Calculations on a surface Ru atom (bonded to 9 Ru, and to Se of the adsorbate; level with the adsorbate-free surface's top heavy atom) beside intact adsorbed H2Se on pristine Ru(0001) (coverage 0.99 per nm²) with r2SCAN+rVV10 (remark: at best metastable, as a reacted form is lower) yield a d_min(Ru–Ru) of 2.62 Å, a longest Ru–Ru bond length of 2.73 Å and a d(Ru–Se_ads) of 2.49 Å.